When Li₄TeO₅ (space group No. 87) is calculated with DFT (PBEsol) (remark: doubtful), the directionally averaged hole effective mass (harmonic mean) is 3.432 m_e. When BaPbAl₄Se₄Te₄ (space group No. 21) is calculated with N12, the directionally averaged hole effective mass (harmonic mean) is 0.499 m_e and the median energy of optical transitions is 4.390 eV. When ordered K₀.₅Na₀.₅Sr₀.₅Ca₀.₅I₃ (space group No. 146) is calculated with rMS-RPBEl, the directionally averaged hole effective mass (harmonic mean) is 1.023 m_e. We ran SOGGA on RbKNaP (space group P63mc) and found that its directionally averaged hole effective mass (harmonic mean) is 0.994 m_e, its shear modulus (VRH average) is 10.43 GPa, its VRH-averaged elastic modulus E is 26.05 GPa, its C11 is 35.49 GPa and its C12 is 12.34 GPa. We ran DFT (r2SCAN) on ordered Ga₀.₂Al₀.₈P (space group No. 119) (fixed GaAl₄As₅ cell) and found that its directionally averaged hole effective mass (harmonic mean) is 0.309 m_e, its shear modulus (VRH average) is 48.66 GPa, its VRH-averaged elastic modulus E is 112.5 GPa, its C11 is 126.1 GPa and its C12 is 7.94 GPa. When Ca₃LaNP₂ (space group No. 71) is calculated with TASK (remark: doubtful), the directionally averaged hole effective mass (harmonic mean) is 0.495 m_e. When Sc₂GeO₅ (space group No. 15) (-1% axial strain in the [010] direction) is calculated with AM05 (remark: doubtful), the directionally averaged hole effective mass (harmonic mean) is 2.827 m_e. We ran GFN1-xTB (tight binding) on Mo₃S₄Se₂ (space group No. 8) ((001)-plane biaxial strain: +3%, cell clamped out of plane) (remark: doubtful: it relaxed to a cell whose proportions differ from the given one's by over 8%) and found that its directionally averaged hole effective mass (harmonic mean) is 1.230 m_e, its strain energy per atom is 11.57 meV atom⁻¹ and its mean biaxial stress (tension positive) is 3.114 GPa. When AlGaS₂Se (space group No. 36) ((010)-plane biaxial strain: -1.6%) is calculated with rev-vdW-DF2, the directionally averaged hole effective mass (harmonic mean) is 1.019 m_e, the strain energy per atom is 5.574 meV atom⁻¹ and the mean biaxial stress (tension positive) is -2.651 GPa. When C₄H₈N₃O₄P (space group No. 1) (at p = 1.5 GPa) is calculated with DFT (LDA) (remark: doubtful), the directionally averaged hole effective mass (harmonic mean) is 3.889 m_e. When SrGeBr₆ (space group No. 166) is calculated with SOGGA, the directionally averaged hole effective mass (harmonic mean) is 2.125 m_e, the C11 is 6.49 GPa, the C12 is 2.80 GPa, the C13 is 7.92 GPa and the C33 is 49.60 GPa. When C₉H₁₁ClN₂O (space group No. 2) (at p = 2 GPa) is calculated with HISS (remark: doubtful), the directionally averaged hole effective mass (harmonic mean) is 1.488 m_e. We ran DFT (r2SCAN) on alpha-boron (-0.8% axial strain in the [11-20] direction) and found that its directionally averaged hole effective mass (harmonic mean) is 0.271 m_e, its strain energy per atom is 0.678 meV atom⁻¹ and its stress along the uniaxial loading direction (positive for tension) is -3.613 GPa. When unstrained B (β-rhombohedral, R-3m) is measured, the hole mass is 1.8 m_e. When MgC₂ (magnesium acetylide) (space group No. 136) ((100)-plane biaxial strain: +3%, cell clamped out of plane) is calculated with DFT (r2SCAN) (remark: doubtful), the directionally averaged hole effective mass (harmonic mean) is 1.439 m_e. When BaLa2O4 (space group Cmcm) is calculated with vdW-DF-C09, the directionally averaged hole effective mass (harmonic mean) is 1.742 m_e. We ran mBJ on BeSc2SiN4 (space group I-42m) and found that its directionally averaged hole effective mass (harmonic mean) is 1.984 m_e. When C4H6N2Se3 (space group P21/c) is calculated with r2SCAN+D4, the directionally averaged hole effective mass (harmonic mean) is 5.294 m_e. We ran DFT (PBEsol) on Sn2Nb2O7 (space group C2/m) and found that its directionally averaged hole effective mass (harmonic mean) is 0.685 m_e. We ran r2SCAN+rVV10 on C₄H₅NO₃ (space group No. 19) (at p = 2 GPa) (remark: doubtful) and found that its directionally averaged hole effective mass (harmonic mean) is 5.609 m_e. When Ca₃PbSe₄ (space group No. 123) is calculated with GLLB-SC, the directionally averaged hole effective mass (harmonic mean) is 0.205 m_e. When CsKLaBiS4 (space group P2/m) is calculated with DFT (PBEsol), the directionally averaged hole effective mass (harmonic mean) is 0.853 m_e. We ran TASK on Cs₂RbIrO₆ (space group No. 225) (remark: doubtful) and found that its directionally averaged hole effective mass (harmonic mean) is 7.247 m_e. We ran DFT (PBEsol) on YBiC₃N₆ (space group No. 8) and found that its directionally averaged hole effective mass (harmonic mean) is 0.334 m_e and its median energy of optical transitions is 5.159 eV. We ran DFT (PBEsol) on BiO₂ (bismuth dioxide) (space group No. 15) ((100)-plane biaxial strain: +1.5%) and found that its directionally averaged hole effective mass (harmonic mean) is 1.807 m_e, its strain energy per atom is 2.946 meV atom⁻¹ and its mean biaxial stress (tension positive) is 2.511 GPa.